Simulation summary

[HSE] sapphire (alumina), Y–O defect pair (Y_Al–O_i), charge +1, spin 1/2, about C1 symmetry, nucleus: Al with 6 O at 1.77 to 1.96 Å, 1.79 Å from the atom with the most spin (remark: the isotropic part lacks core polarization): ²⁷Al isotropic hyperfine coupling constant = -17.1 MHz, ²⁷Al anisotropic hyperfine constant b (A∥ = a + 2b) = 1.46 MHz
[RPBE//r2SCAN+rVV10] α-quartz SiO2(0001) slab terminated with 9.7 fluorine atoms per nm², etch step (*O)2SiF2 + HF(g) + NH3(g) → (*O)SiF3 + *OH + NH3(g) (HF breaking the Si-O back bond, with NH3 as the proton's relay), A_cell = 1.44 nm² (remark: not checked against measurements; a better way to the gas may need less): desorption energy of the gas-phase product = 0.27 eV
[GGA-PBEsol] bare Ru(0001), band of the Ti-N stretch of N bonded to two C and Ti (one mode per cell) at the reacting site after the step Ti(NMe2)4 → Ti(NMe2)3* + NMe2*, 1.0 nm² cell (remark: such values missed their lab check in r2SCAN+rVV10; the product may have lower forms): ν̃_harm = 545 cm-1
[optB86b-vdW on r2SCAN geometries] tantalum in P4_2/mnm, Ir_i diffusion (remark: not checked against measurements; activation energies built on it missed their lab check): Em along [001] = 0.82 eV, barrier to long-range 3D migration = 1.15 eV
[r2SCAN-D4//ωB97X-D3(BJ)] reactant complex of the gas-phase insertion NbH3Cp2 + SiF2 → NbH2(SiHF2)Cp2, spin multiplicity 1 (remark: not checked against measurements): H − H(separated reactants) at 298 K = -68.6 kJ mol⁻¹
[HSE06 on r2SCAN geometries] amorphous indium-gallium oxide (1:5 In:Ga), O atom (bonded to 1 In and 2 Ga; 2.99 Å from the defect) at an O vacancy (charge +2; the missing O was bonded to 2 Ga; nearest metals Ga at 2.7 Å, Ga at 2.7 Å, Ga at 2.9 Å, Ga at 2.9 Å and Ga at 3.4 Å) (remark: such values missed their lab check; a learned potential made the glass; includes a lasting rearrangement of the glass): ¹⁷O QCC (C_Q) = 4.17 MHz
[HISS] N_O defect near the interface between amorphous Al2O3 and the amorphous In3GaZn2O8 beneath it, at a depth of 0.1 Å in amorphous In3GaZn2O8 from interface 1, with 1 Al, 1 Ga and 1 In nearest neighbors (remark: one site in one model; not converged with the cell's size; the same calculation in HSE06 missed its lab check): Hubbard U of the defect level, U_eff, with q = 0 as the middle charge state = 0.41 eV
[PBE0-D3(BJ)//ωB97X-D3(BJ)] the gas-phase protolysis SiH2(N(CH3)2)(OH) + H2O → SiH(N(CH3)2)(OH)2 + H2 (remark: the same calculation in ωB97M-V missed its lab check on activation energies): H(TS) − H(separated reactants) at 298 K on the singlet (S = 0) surface = 105.9 kJ mol⁻¹
[TASK] Ge dangling bond (backed by two Si and one Ge) with added OH near the interface of SiO2 on relaxed Si0.5Ge0.5(001), in the Si0.5Ge0.5, 0.9 Å away from interface 1 (remark: one site in one model; one charge is only metastable; a lower structure may be missing; the passivant also bonds to other atoms; its rebonding leaves an atom further out short of a bond; the same calculation in HSE06 missed its lab check): thermodynamic charge-state transition energy (+2/+1) from the valence band top of Si0.5Ge0.5 = -0.44 eV, thermodynamic charge-state transition energy (+2/0) from the valence band top of Si0.5Ge0.5 = -0.72 eV, thermodynamic charge-state transition energy (+1/0) from the valence band top of Si0.5Ge0.5 = -1.00 eV
[LAK on r2SCAN geometries] amorphous In-Ga-Zn oxide (In:Ga:Zn = 1:1:2), In atom (with a share of the trapped electrons; neighbours O at 2.17, 2.18, 2.50 and 2.53 Å; nearest metal Zn at 2.66 Å; 1.79 Å from the defect) at an O vacancy holding one H (charge -1; as H on metal; the missing O was bonded to 1 In and 3 Zn; nearest metals Zn at 1.7 Å, In at 1.8 Å, Zn at 2.2 Å, Zn at 2.5 Å and Zn at 3.5 Å) (remark: such values missed their lab check, which had only other elements; a learned potential made the glass; it may ionize in a larger cell; metals trap two of the electrons, and in HSE06 such forms are almost never as stable as charge +1; the sign means little, as η is near 1): QCC C_Q for In-115 = -266 MHz, EFG tensor asymmetry = 0.99
[r²SCAN] AlGa3P4 in P-43m, Ga-site Ag (Ag_Ga), ordered alloy (remark: this charge state isn't settled): nearest-neighbour distance dNN of Ag (neighbour: P), charge 0 = 2.42 Å, silver displacement from the lattice site in the 0 charge state = 0.10 Å
[r2SCAN+rVV10] yttrium and tantalum co-doped o-HfO2 (Pbcn), dopant contents 6.25% Y and 6.25% Ta of cation sites, epitaxially strained to the (001) plane of the polar phase at -2% biaxial strain, in its own lowest-energy orientation, single Hf28Y2Ta2O64 SQS: unit-cell volume per cation site = 36.26 Å³, average in-plane stress (positive = tensile, negative = compressive) = -2.6 GPa
[r²SCAN] amorphous Ga2O3, O atom (bonded to 3 Ga; 3.39 Å from the defect) at interstitial H (charge +1; as a hydroxyl; nearest metals Ga at 2.5 Å, Ga at 2.5 Å, Ga at 2.7 Å, Ga at 2.9 Å and Ga at 3.1 Å) (remark: not checked against measurements; a learned potential made the glass; without the cell's charged background, about 0.2 eV higher per unit of positive charge; with the core hole its sign may differ): initial-state ΔBE(O 1s) vs. the O mean in the defect-free film = -0.11 eV, initial-state O 1s core-level binding energy shift relative to the same atom in the defect-free structure = 0.17 eV
[HSE] a C dangling bond (backed by three Si) with Al in place of the C near the interface of SiO2 on the polar faces of 4H-SiC, 0.9 Å into the 4H-SiC from interface 2, the C face, (000-1), of 4H-SiC against SiO2 (remark: one site in one model): net magnetic moment (spin only) in charge state 0 = 0.00 μ_B, shortest bond length of the Al atom, to O, charge state 0 = 2.089 Å, IAO charge of the Al atom, charge state 0 = 0.23 e
[r2SCAN+rVV10] hydroxylated m-HfO2(-111) with 2.3 terminal and 2.3 bridging OH per nm², reaction O-H* + O-SiH2(NEt2)* → (O)2SiH2* + HNEt2 (later ligand exchange; following O-H* + SiH2(NEt2)2 → O-SiH2(NEt2)* + HNEt2; the grafted Si is bonded to one O of the surface), A_cell = 1.31 nm² (remark: this method missed its lab check on barriers; other bonds change too): barrier height ΔE‡ = 0.72 eV, reverse activation barrier Ea,r with respect to the adsorbed products = 0.22 eV
[GGA-PBEsol] single Cu adatom on I-covered Pt(111) (θ_I = 0.25 ML) (remark: not checked against measurements; the search for paths was incomplete; the added element's arrangement is assumed): minimum activation energy for surface diffusion by hopping = 0.352 eV
[r2SCAN+rVV10 on r2SCAN geometries] single Ag impurity atom in H-free SiOC glass with 9% C, charge state 0, averaged over cells (remark: not checked against measurements; the glass is a bond-switching model; a lower path may be missing): overall barrier to travel 10 Å from the most stable position = 0.91 eV
[r2SCAN ΔSCF] amorphous InGaZnO_x (In/Ga/Zn molar ratio 1/1/4), Zn atom (neighbours O at 1.94, 2.00 and 2.01 Å; H at 1.57 Å; nearest metal Zn at 2.85 Å; 1.57 Å from the defect) at an O vacancy with one H 3.6 Å away (charge -1; as H on metal; the missing O was bonded to 2 In and 2 Zn; the metals nearest to the vacant site are In at 1.8 Å, In at 2.1 Å, Zn at 2.3 Å, Zn at 2.4 Å and In at 3.5 Å) (remark: not checked against measurements; a learned potential made the glass; it may ionize in a larger cell; metals trap two of the electrons, and in HSE06 such forms are almost never as stable as charge +1; without the cell's charged background, about 0.2 eV higher per unit of positive charge): XPS chemical shift ΔEb of the Zn 2p level relative to its mean in the defect-free film = 0.04 eV
[ωB97M-V/SMD//B3LYP-D4] the aqueous cleavage of the Si-O bond of Si(OH)3-OH by acid hydrolysis with H3O⁺, 4 further explicit waters, etchant at 1 mol/L, an alternative to the lowest path found, associative path (remark: this method missed its lab check; probably too high, as the hydronium must stay beside the bond): maximum Gibbs energy rise from the reactants or any minimum to a later transition state at 25 °C = 74.3 kJ mol⁻¹
[r2SCAN on HSE06 geometries] wurtzite GaN in P63mc, P on N's site next to P on N's site, charge +1, spin 1/2, about Cs symmetry, nucleus: N with 4 Ga at 1.92 to 1.96 Å, 3.3 Å from the atom with the most spin, mean of 2 alike (remark: this charge is never the stable one): CQ(¹⁴N) = 0.24 MHz, net spin within the atom's Voronoi cell = 0.062 electrons
[r2SCAN+rVV10//rev-vdW-DF2] IrCp(CO)2 adsorbed on Ir(211) precovered with 5.5 H per nm², 1.82 nm² cell (remark: the same calculation in rev-vdW-DF2 missed its lab check on clean surfaces; an adsorbate's ring lies on the surface, and has nearly left its metal): binding energy to the surface (negative if bound) = -4.24 eV
[r²SCAN] zinc-blende gallium arsenide, Sn–H defect pair (Sn_Ga–H_i), charge state 0 (remark: such values missed their lab check, which had only other elements; one k-point can split like atoms by about 0.3 eV): initial-state contribution to the Ga 2p XPS binding-energy shift from the pristine crystal, averaged over 3 atoms 3.0 Å from the defect centre = -0.03 eV, initial-state contribution to the Ga 2p XPS binding-energy shift from the pristine crystal, averaged over 4 atoms 4.3 Å from the defect centre = -0.01 eV
[PW6B95-D3(BJ)//ωB97X-D3(BJ)] product-complex minimum on the gas-phase potential energy surface for the protolysis WH3Br2 + H2 → WH4Br + HBr, spin-1/2 state (remark: not checked against measurements; strong spin-orbit coupling is left out): H − H(separated reactants) at 298 K = 112.3 kJ mol⁻¹
[r2SCAN+rVV10] phosphosilicate glass with one P to eight Si (modelled as Si32P4O74), reaction Si-O + CH3OH → Si-OCH3 + H-O of one molecule with one Si-O bond, at one 1.63 Å bond picked for a low transition state, with the attacked Si bonded to 4 O, and the leaving O to 1 P and 1 Si at an angle of 155° to the bond (remark: this method missed its lab check on reaction energies; the glass is a bond-switching model): reaction free energy ΔG (T = 25 °C, p = 1 bar for each gas) = 0.20 eV, reaction free energy ΔG (T = 400 °C, p = 1 bar for each gas) = 0.93 eV, reaction free energy ΔG (T = 900 °C, p = 1 bar for each gas) = 1.85 eV
[LAK ΔSCF on r2SCAN geometries] amorphous indium-zinc oxide (2:1 In:Zn), In atom (with a share of the trapped electrons; neighbours O at 2.18, 2.21, 2.24 and 2.31 Å; nearest metal In at 2.81 Å; 2.14 Å from the defect) at an O vacancy holding one H (charge -1; as H on metal; the missing O was bonded to 3 In and 1 Zn; nearest metals In at 1.9 Å, In at 2.1 Å, In at 2.6 Å, Zn at 2.7 Å and In at 2.9 Å) (remark: not checked against measurements; a learned potential made the glass; it may ionize in a larger cell; metals trap two of the electrons, and in HSE06 such forms are almost never as stable as charge +1; without the cell's charged background, about 0.2 eV higher per unit of positive charge): XPS chemical shift ΔEb of the In 3d level relative to its mean in the defect-free film = -0.26 eV
[r2SCAN+rVV10 on rev-vdW-DF2 geometries] bare tetragonal SrTiO3(001), SrO-ended, ordered monolayer of the carboxylic acid C5H10O2 (R-COOH → RCOO* + H*, R = butyl, H* on a surface anion) (remark: not checked against measurements; a small difference, which magnifies errors): energy change per molecule added on taking the packing density from 3.30 to 4.95 per nm² (negative if energy is released) = -1.8 eV
[PBE0-D3(BJ)//ωB97X-D3(BJ)] the gas-phase protolysis Mo(N(CH3)2)4 + CH3CH(CH3)OH → Mo(CH3CH(CH3)O)(N(CH3)2)3 + HN(CH3)2 (remark: the same calculation in ωB97M-V missed its lab check on transition metals' reaction enthalpies): enthalpy of reaction at 298 K = -17.5 kJ mol⁻¹
[r²SCAN] silicon carbide in P6_3mc, Ni_i at the C-terminated core of the 90° Shockley partial of a basal-plane dislocation, 4H polytype, Burgers vector 1/3⟨1-100⟩, line along ⟨11-20⟩, glide plane (0001), core structure: glide set, with the single-period reconstruction, one defect per 12.3 Å of line (remark: not checked against measurements): charge transition level ε(+1/0) in the bulk, relative to the VBM = 0.23 eV
[HSE06 (relaxed in HSE06)] a-In-Nb-O (In:Nb = 5:1) containing an H_i defect, mean of the values at the individual sites (remark: a learned potential made the glass; not checked against measurements; some of its traps are shallow in r2SCAN, and may ionise in a larger cell): energy of a hydroxyl with two nearby trapped electrons relative to the hydride in charge state -1 = -0.64 eV
[r2SCAN+rVV10] Si0.5Ge0.5(100)-(2×1), with one F on each dimer atom, etch step H(g) → H (on its neighbour Si), with the surface's Ge-Si parted (the first reaction of H• near the Ge-Si back bond of (*Si)2GeF2; once the site has reacted with 1 F2), near the site: one Si atom starts bonded to Si at 2.35, Ge at 2.39, Ge at 2.39, Ge at 2.40 Å, 1.22 nm² cell (remark: one random arrangement of the alloy): zero-point correction to ΔEr, infinitely separated reactants to product = 0.18 eV
[rev-vdW-DF2] reaction Mo(cyclo[CCHCHCHCH])(Cp)* → Mo(Cp)* + cyclo[CCHCHCHCH]* on Mo/Si-terminated tetragonal MoSi2(110) (remark: the saddle has no imaginary mode on a rigid slab): r(Mo···C) of the scissile bond in the transition structure = 2.90 Å, q_ads(TS), net Bader charge = -1.11 e, E_ZPE(TS) − E_ZPE(IS) = -0.12 eV
[r²SCAN] B4 zinc oxide, Zn-site Cr (Cr_Zn), charge state +2, 2 unpaired electrons: on-site force constant of Cr along the softest direction = 26.5 eV/Å², Cr self-force constant in the principal direction of intermediate stiffness = 29.0 eV/Å², on-site spring constant k_max of chromium in the direction of greatest stiffness = 29.0 eV/Å²